{"compound": "Y5Zn", "space_group": "C2/m", "method": "r2SCAN meta-GGA", "plasma frequency [eV]": 2.02, "root-mean-square Fermi velocity [×10⁵ m/s]": 2.12, "ρ0λ product [×10⁻¹⁶ Ω m²]": 27.8, "plasma frequency along the direction where it is lowest [eV]": 1.58, "max. plasma freq. [eV]": 2.57, "ρλ product along the best axis [×10⁻¹⁶ Ω m²]": 18.3}
{"compound": "Ir2ScSi2", "space_group": "I4/mmm", "method": "r2SCAN meta-GGA", "plasma frequency [eV]": 4.48, "root-mean-square Fermi velocity [×10⁵ m/s]": 5.51, "ρ0λ product [×10⁻¹⁶ Ω m²]": 15.5, "plasma frequency along the direction where it is lowest [eV]": 3.91, "max. plasma freq. [eV]": 5.44, "ρλ product along the best axis [×10⁻¹⁶ Ω m²]": 11.1}
{"compound": "Cu4GaZn5", "space_group": "C2/m", "method": "r2SCAN meta-GGA", "plasma frequency [eV]": 6.99, "root-mean-square Fermi velocity [×10⁵ m/s]": 10.0, "ρ0λ product [×10⁻¹⁶ Ω m²]": 10.7, "plasma frequency along the direction where it is lowest [eV]": 5.75, "max. plasma freq. [eV]": 7.88, "ρλ product along the best axis [×10⁻¹⁶ Ω m²]": 8.88}
{"compound": "IrLaSn2", "space_group": "Immm", "method": "r2SCAN meta-GGA", "plasma frequency [eV]": 2.76, "root-mean-square Fermi velocity [×10⁵ m/s]": 4.30, "ρ0λ product [×10⁻¹⁶ Ω m²]": 29.9, "plasma frequency along the direction where it is lowest [eV]": 1.76, "max. plasma freq. [eV]": 4.04, "ρλ product along the best axis [×10⁻¹⁶ Ω m²]": 14.9}